Compound; Functional; Remark; Length of the breaking Co-Cl bond in the transition state [Å]; Magnitude of the TS imaginary frequency with the slab atoms held fixed [1/cm]; Bader charge on the adsorbate in the transition state (net) [e]; Zero-point energy correction to the forward activation energy [eV]
CoCl(ads) → Co(ads) + Cl(ads) on mixed Al/Co-terminated CoAl(110); rev-vdW-DF2; the program warned about an electronic state; 2.59; 76; -1.01; -0.01
CoCl₂(a) → CoCl(a) + Cl(a) on CoSi₂(110)-Co/Si; rev-vdW-DF2; it probably has a faster way to split; 2.44; 25; -0.81; -0.04